Calculated properties

formula & symmetry & case & method & remark & result \\
\hline
boron nitride (BN) & P-6m2, No. 187 & - & DFT-PBE & doubtful & directionally averaged hole effective mass (harmonic mean) 0.900 m_e \\
Bi4GeSnTe8 & C2/m, No. 12 & - & DFT (r2SCAN) & doubtful & directionally averaged hole effective mass (harmonic mean) 0.378 m_e \\
CdCoFeO24P6Sb2 & R3, No. 146 & - & PBE+U & - & directionally averaged hole effective mass (harmonic mean) 4.931 m_e; largest atomic spin magnetic moment 4.210 μ_B \\
PbI2 & Cmce & sheet, 4 layers & rev-vdW-DF2 & - & directionally averaged hole effective mass (harmonic mean) 0.917 m_e \\
2H-SnS2 & P-3m1 & - & PBEsol+D3(BJ) & - & directionally averaged hole effective mass (harmonic mean) 0.650 m_e \\
GaN10Sc6Y3 & Pm, No. 6 & - & DFT-PBEsol & doubtful: the gap is so narrow that the bands may be inverted & directionally averaged hole effective mass (harmonic mean) 0.369 m_e \\
Br4Nb2S3Se & Cm, No. 8 & - & r²SCAN+D3(BJ) & - & directionally averaged hole effective mass (harmonic mean) 1.883 m_e \\
HfPtSSe3 & Cm, No. 8 & free-standing 2D crystal, N = 4 layers & DFT (LDA) & doubtful: the gap is so narrow that the bands may be inverted & directionally averaged hole effective mass (harmonic mean) 0.413 m_e \\
AlGaIn2O6 & R3, No. 146 & - & PBEsol+D3(BJ) & doubtful & directionally averaged hole effective mass (harmonic mean) 1.776 m_e \\
Al2As8Ga3In3 & Pm, No. 6 & - & DFT-PBE & doubtful: the gap is so narrow that the bands may be inverted & directionally averaged hole effective mass (harmonic mean) 0.067 m_e \\
Cu3In2O6Sc & C2/m, No. 12 & - & LDA+U & doubtful & directionally averaged hole effective mass (harmonic mean) 2.440 m_e \\
AsMg2P3Si2 & C2, No. 5 & - & DFT-PBEsol & - & directionally averaged hole effective mass (harmonic mean) 0.308 m_e; G_VRH 30.47 GPa; Hill-averaged Young's modulus 80.07 GPa; highest Gamma-point phonon wavenumber of the calculated cell 473.8 cm^-1; enthalpy of mixing ΔH_mix from the I-42d end members MgSiP2 and MgSiAs2 2.137 meV atom⁻¹; Hill-averaged Poisson ratio 0.314 \\
BiSbSe3 & R3m, No. 160 & - & GLLB-SC & doubtful: the gap is so narrow that the bands may be inverted & directionally averaged hole effective mass (harmonic mean) 0.111 m_e \\
AlInO3 & Cm, No. 8 & - & DFT (LDA) & doubtful & directionally averaged hole effective mass (harmonic mean) 2.734 m_e \\
AsGa2In4P5 & Cm, No. 8 & - & DFT (r2SCAN) & - & directionally averaged hole effective mass (harmonic mean) 0.182 m_e; enthalpy of mixing ΔH_mix from the Imm2 end members In2GaP3 and In2GaAs3 -0.581 meV atom⁻¹ \\
Mn2O8SSe & Amm2, No. 38 & - & DFT (r2SCAN) & - & directionally averaged hole effective mass (harmonic mean) 1.253 m_e; largest atomic spin magnetic moment 4.579 μ_B; enthalpy of mixing ΔH_mix from the Cmcm end members MnSO4 and MnSeO4 6.081 meV atom⁻¹ \\
Al2As5Ga2In & R3m, No. 160 & - & DFT-PBEsol & doubtful: the gap is so narrow that the bands may be inverted & directionally averaged hole effective mass (harmonic mean) 0.090 m_e \\
Hf3Se8Zr & P-3m1, No. 164 & free-standing 2D crystal, N = 2 layers & r²SCAN+rVV10 & - & directionally averaged hole effective mass (harmonic mean) 0.196 m_e \\
Ag3CuO2 & R-3m, No. 166 & - & DFT (r2SCAN) & - & directionally averaged hole effective mass (harmonic mean) 0.506 m_e; highest Gamma-point phonon wavenumber of the calculated cell 650.9 cm^-1; enthalpy of mixing ΔH_mix from the Pn-3m end members Cu2O and Ag2O -25.54 meV atom⁻¹ \\
Al4As2Ga2PSb3 & Pm, No. 6 & - & PW91 & - & directionally averaged hole effective mass (harmonic mean) 0.164 m_e \\
Cl6CsMg2Rb & P-6m2, No. 187 & - & DFT-PBEsol & - & directionally averaged hole effective mass (harmonic mean) 2.088 m_e \\
Na2Se3Zr & P-1, No. 2 & - & DFT-PBEsol & doubtful & directionally averaged hole effective mass (harmonic mean) 0.835 m_e \\
Al4CdSe8Zn & C2, No. 5 & - & DFT-PBEsol & doubtful & directionally averaged hole effective mass (harmonic mean) 0.405 m_e \\
Ge5STe4 & Cm, No. 8 & - & DFT (LDA) & - & directionally averaged hole effective mass (harmonic mean) 0.060 m_e \\
1T-hafnium disulfide & P-3m1, No. 164 & free-standing 2D crystal, N = 3 layers & DFT (LDA) & - & directionally averaged hole effective mass (harmonic mean) 0.245 m_e \\
AlGa3N10Sc6 & Amm2, No. 38 & - & mBJ & - & directionally averaged hole effective mass (harmonic mean) 0.408 m_e \\
MgO2Sn & Aem2, No. 39 & - & rev-vdW-DF2 & doubtful & directionally averaged hole effective mass (harmonic mean) 1.493 m_e \\
Al2O5Sn & Cmcm, No. 63 & - & DFT-PBEsol & doubtful & directionally averaged hole effective mass (harmonic mean) 1.570 m_e \\
BeF6Zn2 & C222, No. 21 & - & PBE+D3(BJ) & doubtful & directionally averaged hole effective mass (harmonic mean) 3.933 m_e \\
TiPt2S2Se4 & - & sheet & DFT-PBEsol & - & directionally averaged hole effective mass (harmonic mean) 0.336 m_e \\
MoO6W & Pmn21, No. 31 & - & DFT (r2SCAN) & - & directionally averaged hole effective mass (harmonic mean) 1.738 m_e \\
CaH2O2 & P-3m1 & - & PBE+D3(BJ) & - & directionally averaged hole effective mass (harmonic mean) 1.272 m_e \\